Computed values

Formula  Case  Theory  Remark  Quadrupole coupling C_Q of ²H [MHz]  Field-gradient asymmetry η
amorphous indium gallium zinc oxide with an atomic ratio of In:Ga:Zn = 2:1:2  H atom (of a hydroxyl; nearest O at 0.984 and 2.00 Å; its O has Zn at 2.04 Å (which has 4 O), In at 2.23 Å (5 O), In at 2.41 Å (4 O)) at interstitial H (charge -1; as a hydroxyl; nearest metals Zn at 2.6 Å, In at 2.7 Å, In at 2.7 Å, Zn at 2.9 Å and In at 2.9 Å)  LAK on r²SCAN geometries  such values missed their lab check, which had only other elements; a learned potential made the glass; it may ionize in a larger cell; metals trap two of the electrons, and in HSE06 such forms are almost never as stable as charge +1  0.245  0.03